Computed values

When Ga2Al2PSb3 (space group Pm) (+2.25% biaxial strain in the (001) plane) is calculated with PBE+D3, the atomic volume is 28.2 Å3/atom.
We ran DFT (PBEsol) on InGa2PAs2 (space group Imm2) (-3% biaxial strain in the (001) plane) and found that its longest Ga bond length in the first coordination shell is 2.436 Å and its (001) out-of-plane strain is 2.819 %.
When Bi2TaNbO8 (bismuth tantalum niobium oxide) (space group Pm, No. 6) is calculated with DFT (PBEsol), the theoretical bandgap is 2.07 eV.
When a sheet of TiSnS4 (+3% biaxial strain in its plane) is calculated with DFT (PBE), the nearest-neighbor distance averaged over all atoms is 2.508 Å, the geometric thickness (center to center of the outermost atoms) is 2.808 Å, the shortest center-to-vertex distance in the S coordination polyhedron is 2.473 Å and the longest S bond length in the first coordination shell is 2.660 Å.
We ran DFT (PBEsol) on SnGeSiN4 (space group Cm, No. 8) ((001) biaxial strain, ε = +1%) and found that its longest N bond length in the first coordination shell is 2.146 Å and its (001) out-of-plane strain is -0.372 %.
When Fe7Co4Ni3 intermetallic (space group P4/mmm, No. 123) (-1% strain applied along the [001] axis) is calculated with DFT (PBE), the lattice parameter along the a axis is 2.711 Å, the unit-cell parameter c is 21.94 Å, the ρ is 8.270 g cm⁻³, the nearest-neighbor distance averaged over all atoms is 2.467 Å, the shortest center-to-vertex distance in the Co coordination polyhedron is 2.431 Å and the longest Co bond length in the first coordination shell is 3.041 Å.
We ran DFT (PBE) on Y3Co13Si2 (yttrium cobalt silicide) (space group P6/mmm, No. 191) and found that its heat of formation is -0.27 eV per atom.
When chalcopyrite cadmium silicon diarsenide is calculated with PET-OMat-S (machine-learned potential), the lowest ω_opt(Γ) (< 0 if imaginary) is 46.75 cm⁻¹.
When SrTiN2 (strontium titanium nitride) (space group P4/nmm, No. 129) (external pressure of 20 GPa) is calculated with DFT (PBEsol), the atomic volume is 12.6 Å3/atom.
When a two-dimensional crystal of GeZrBi2Br2 is calculated with vdW-DF-cx (remark: doubtful: it includes the strain energy of another functional's geometry), the heat of formation is -0.38 eV per atom.
When In2GaAl2Sb5 (indium gallium aluminum antimonide) (space group Cm, No. 8) is calculated with SCAN, the directionally averaged hole effective mass (harmonic mean) is 0.079 m_0.
When Al2GaN3 (aluminum gallium nitride) (space group P3m1, No. 156) is calculated with r2SCAN meta-GGA, the Debye temperature from elastic constants is 812.3 K.